Calculated properties

compound, theory, remark, result
crystalline Ti3VN4/a-ZrO2, r2SCAN meta-GGA, a learned potential made the glass, Φm of the separated electrode 2.780 eV; ideal work of separation with unrelaxed surfaces 1.781 J m-2
"crystalline Hf3WC4/a-ZrO2, with 7 interfacial O atoms per nm²", r2SCAN meta-GGA, a learned potential made the glass, Φm of the separated electrode 5.186 eV
crystalline HfWN2/a-Al2O3, r2SCAN meta-GGA, a learned potential made the glass, Φm of the separated electrode 4.382 eV; ideal work of separation with unrelaxed surfaces 1.206 J m-2
W3Ti/a-Al2O3, r2SCAN meta-GGA, a learned potential made the glass, Φm of the separated electrode 3.867 eV; ideal work of separation with unrelaxed surfaces 3.014 J m-2
"crystalline Ta3WC4/a-HfO2, with 4.5 interfacial O atoms per nm²", r2SCAN meta-GGA, a learned potential made the glass, Φm of the separated electrode 6.804 eV
Ag3Hf on amorphous Al2O3, r2SCAN meta-GGA, a learned potential made the glass, Φm of the separated electrode 3.913 eV; ideal work of separation with unrelaxed surfaces 1.077 J m-2
"crystalline MoTi/a-HfO2, with 7 interfacial O atoms per nm²", r2SCAN meta-GGA, a learned potential made the glass, Φm of the separated electrode 5.136 eV; ideal work of separation with unrelaxed surfaces 3.553 J m-2
Ta3Al/a-Al2O3, r2SCAN meta-GGA, a learned potential made the glass, Φm of the separated electrode 4.071 eV; ideal work of separation with unrelaxed surfaces 2.371 J m-2
Ni3Al/a-HfO2, r2SCAN meta-GGA, a learned potential made the glass, Φm of the separated electrode 4.331 eV; ideal work of separation with unrelaxed surfaces 2.046 J m-2
"crystalline VWN2/a-HfSiO4, with 4.5 interfacial O atoms per nm²", r2SCAN meta-GGA, a learned potential made the glass, Φm of the separated electrode 5.590 eV
crystalline HfWC2 on amorphous ZrO2 with 2 O/nm² between them, r2SCAN meta-GGA, a learned potential made the glass, Φm of the separated electrode 5.297 eV; ideal work of separation with unrelaxed surfaces 3.944 J m-2
Tc3Al/a-ZrO2, r2SCAN meta-GGA, a learned potential made the glass, Φm of the separated electrode 4.212 eV; ideal work of separation with unrelaxed surfaces 2.426 J m-2
crystalline NbVC2 on amorphous Al2O3 with 7 O/nm² between them, r2SCAN meta-GGA, a learned potential made the glass, Φm of the separated electrode 5.095 eV
"crystalline MoTiN2/a-ZrO2, with 4.5 interfacial O atoms per nm²", r2SCAN meta-GGA, a learned potential made the glass, Φm of the separated electrode 6.008 eV
"crystalline HfZrN2/a-HfO2, with 4.5 interfacial O atoms per nm²", r2SCAN meta-GGA, a learned potential made the glass, Φm of the separated electrode 5.083 eV
Sn3Re/a-ZrO2, r2SCAN meta-GGA, a learned potential made the glass, Φm of the separated electrode 4.313 eV; ideal work of separation with unrelaxed surfaces 0.431 J m-2